attack of OH⁻, accompanied by N(CH3)4⁺, that cleaves the Ge–Si bond of GeH(OH)2-SiH3 (a molecular model of SiGe) in water, microsolvated by 3 additional H2O, c(preassociated etchant) = 1 mol/L, associative path; PBE0-D3(BJ)/SMD//B3LYP-D4 (remark: this method missed its lab check); Gibbs free energy of the reactant complex relative to the separated reactants at 25 °C: -0.3 kJ mol⁻¹; relative Gibbs free energy of TS1 (Ge-O bond forming and 2 H transfers, 25 °C, separated reactants set to zero): 29.9 kJ mol⁻¹; Gibbs free energy of the first intermediate (adduct) relative to the separated reactants at 25 °C: 13.3 kJ mol⁻¹; ΔG_TS2 relative to the free reactants (Ge-Si breaking, T = 25 °C): 72.6 kJ mol⁻¹; second-intermediate free energy referenced to the free reactants (bond broken, entering group bonded to the centre, 25 °C): 66.3 kJ mol⁻¹; free energy of the H-transfer transition state TS3 relative to the isolated reactants at 25 °C: 67.5 kJ mol⁻¹
Ge–Ge bond cleavage in Ge(GeH3)3-GeH3 (Ge cluster model) by H2O, assisted by NH3, in aqueous solution, with 3 extra water molecules treated explicitly, 1 mol L⁻¹ etchant, direct pathway involving no adduct; LC-ωPBE-D3(BJ)/SMD//B3LYP-D4 (remark: this method missed its lab check); Gibbs free energy of the reactant complex relative to the separated reactants at 25 °C: 21.8 kJ mol⁻¹; Gibbs free energy of TS1 relative to the separated reactants (Ge-O formation, Ge-Ge cleavage, 2 H transfers) at 25 °C: 144.8 kJ mol⁻¹; G(intermediate) − G(separated reactants) at 25 °C (bond broken, new group on the center): 140.4 kJ mol⁻¹; G_rel of the 2nd TS (H transfer, 25 °C, reference: reactants at infinite separation): 153.7 kJ mol⁻¹; Gibbs free energy of the product complex relative to the separated reactants at 25 °C: 55.5 kJ mol⁻¹